Simulation summary

When nitrogen incorporated in place of oxygen in an amorphous In-Zn-O network (In-to-Zn ratio of 1 to 1) (relative to half a molecule each of N2 and O2, electron chemical potential at the CBM, O site originally bonded to In at 2.08, 2.12 and 2.15 Å) is calculated with HSE (remark: a learned potential made the glass; not checked against measurements, and a related check on crystals missed; one site in one model; may include the glass's own relaxation), the formation energy of the defect in the -1 charge state is 4.13 eV. When an isolated system of one neutral boron atom and one neutral fluorine atom (lowest-lying state found, central collision (b = 0), energy in the centre-of-mass frame) is calculated with scalar-relativistic LDA (remark: not checked against measurements), the distance of closest approach at 1 eV is 0.877 angstrom, the distance of closest approach at 3 eV is 0.855 angstrom, the distance of closest approach at 10 eV is 0.797 angstrom, the distance of closest approach at 30 eV is 0.698 angstrom, the distance of closest approach at 100 eV is 0.545 angstrom and the distance of closest approach at 300 eV is 0.3738 angstrom.